Computed values

| crystal | symmetry | system | theory | remark | result |
|---|---|---|---|---|---|
| Ta2P3 | Pnma | - | LAK | - | average DOS within approximately ±0.4 eV of the Fermi level 0.390 states/eV per atom |
| Li₆SiWS₈ | P-42m | - | RPBE | - | average DOS within approximately ±0.4 eV of the Fermi level 0.535 states/eV per atom |
| α-AgF₂ | Pbca | uniaxial strain ε = -3% along [100] | LAK | - | average DOS within approximately ±0.4 eV of the Fermi level 0.523 states/eV per atom |
| lanthanum titanium aluminum oxide (La₃TiAl₂O₉) | P4/mmm | - | RPBE | - | average DOS within approximately ±0.4 eV of the Fermi level 0.191 states/eV per atom; degree of spin polarisation around E_F 34.52 %; maximum local spin moment 0.394 μB |
| Zr₅SiSn₃ | P6₃/mcm | - | r2SCAN | - | average DOS within approximately ±0.4 eV of the Fermi level 0.553 states/eV per atom |
| In₆Sb₅N | P31m | (0001) plane strained biaxially by -3.6% | rev-vdW-DF2 | - | average DOS within approximately ±0.4 eV of the Fermi level 0.143 states/eV per atom |
| Ru-Rh compound Ru₁₁Rh | Amm2 | (010) plane strained biaxially by +2.4% | PBEsol | - | average DOS within approximately ±0.4 eV of the Fermi level 0.878 states/eV per atom; E_strained − E_unstrained 32.78 meV/atom; avg. in-plane stress (+ = tension) 15.67 GPa |
| WMoP2I2 | Pmc21 | -4.5% biaxial strain in the (010) plane | r2SCAN | - | average DOS within approximately ±0.4 eV of the Fermi level 0.525 states/eV per atom |
| Mo2TaNbO8 | Cmm2 | - | LDA | - | average DOS within approximately ±0.4 eV of the Fermi level 0.406 states/eV per atom |
| indium aluminum gallium phosphide (In₆AlGaP₈) | Amm2 | - | rSCAN | doubtful | average DOS within approximately ±0.4 eV of the Fermi level 0.387 states/eV per atom |
| titanium vanadium silicide (Ti₃V₂Si₃) | P6₃/mcm | (10-10) plane strained biaxially by -1.5% | PBE | - | average DOS within approximately ±0.4 eV of the Fermi level 0.677 states/eV per atom; E_strained − E_unstrained 6.554 meV/atom; avg. in-plane stress (+ = tension) -4.942 GPa |
| HfMn3Fe3Ge6 | P2 | +2% uniaxial strain along [100] | PBEsol | - | average DOS within approximately ±0.4 eV of the Fermi level 0.711 states/eV per atom; degree of spin polarisation around E_F -26.39 %; maximum local spin moment 1.911 μB; E_strained − E_unstrained 4.341 meV/atom; applied uniaxial stress (σ > 0 for tension) 5.165 GPa |
| Nb₆CN₂ | P-31m | ordered, space group P-31m, 33% unlike pairs | PBEsol | - | average DOS within approximately ±0.4 eV of the Fermi level 0.378 states/eV per atom; total-energy difference E − E(ordered P312) 5.898 meV/atom |
| lead hafnium selenide (PbHf₃Se₈) | Cmmm | - | PBE | - | average DOS within approximately ±0.4 eV of the Fermi level 0.422 states/eV per atom |
| molybdenum ruthenium platinum silicide (MoRuPt₄Si₆) | Pm | - | PBE | - | average DOS within approximately ±0.4 eV of the Fermi level 0.287 states/eV per atom |
| In₆AlP₅As₂ | I4mm | - | LAK | - | average DOS within approximately ±0.4 eV of the Fermi level 0.352 states/eV per atom |